Computed values

At the r2SCAN ΔSCF on r2SCAN+rVV10 geometries level, a Hf atom (bonded to 3 N and 5 C, and to O and F of the surface) of intact adsorbed HfCp(NMe2)3 on fluorinated monoclinic HfO2(001), with 7.6 bridging F per nm² (coverage 0.95 per nm²) (remark: its lab check passed, but had no case like this; one of several forms of this termination; the surface is metastable, as it has a lower form; less sure for a transition metal in a compound) shows a ΔEB(Hf 4f7/2) relative to the substrate line of -0.51 eV, an initial-state Hf 4f7/2 chemical shift referenced to the substrate signal of -0.26 eV and a final-state relaxation term in BE(Hf 4f7/2) − BE(substrate Hf 4f7/2) of -0.25 eV.